Simulation summary

## Bi2RuFeO6 in #123, 10 GPa
HSE06 hybrid DFT results
largest atomic spin magnetic moment: 4.144 μ_B

## Li3CeSb2 in #164, applied [11-20]–[1-100] shear of +1.2%
WC results
largest atomic spin magnetic moment: 0.804 μ_B
strain energy: 0.391 meV atom⁻¹
shear stress: 0.482 GPa

## CuSnO2 in C2/m, -1.5% biaxial strain in the (010) plane
rVV10 results
largest atomic spin magnetic moment: 0.518 μ_B
strain energy: 2.367 meV atom⁻¹
direction-averaged in-plane stress σ_ip (positive for tension): -1.475 GPa

## MnBeSe2 in I-42d, on the lattice of MgBeSe2
HSE06 hybrid DFT results
largest atomic spin magnetic moment: 4.510 μ_B

## MnAs2O6 in #162, parallel spin configuration
HSE06 hybrid DFT results
largest atomic spin magnetic moment: 4.622 μ_B

## Cs2LiMnH6 in #164
r²SCAN+rVV10 results
largest atomic spin magnetic moment: 1.712 μ_B
orbital contribution to the magnetic moment of the most magnetic element: -0.013 μ_B

## Cs4IrS4 in #12, uniaxially strained by +3% along [100], zero transverse strain
r2SCAN meta-GGA results
remark: not the ground state
largest atomic spin magnetic moment: 1.391 μ_B
strain energy: 3.128 meV atom⁻¹
uniaxial tensile stress (negative in compression): 0.893 GPa

## Pd2CrTe4 in C2/m, spins parallel
HSE06 hybrid DFT results
largest atomic spin magnetic moment: 3.207 μ_B

## FeB-type MnB in Pnma, spins up-up-down-down
r2SCAN meta-GGA results
largest atomic spin magnetic moment: 2.133 μ_B

## SrMnF6 in #149, at the lattice parameters of CaMnF6
GGA-PBEsol results
largest atomic spin magnetic moment: 2.681 μ_B
E_MAE (easy axis > 0): -0.003 meV atom⁻¹
K_MCA (> 0 for an easy axis): -0.038 MJ/m³

## Rb2LiCrI6 in #164, -2.25% (0001) biaxial strain
M06-2X results
largest atomic spin magnetic moment: 3.311 μ_B

## CdLa2MnO6 in #146, R3 atomic arrangement with 57% mixed pairs
mBEEF results
largest atomic spin magnetic moment: 2.812 μ_B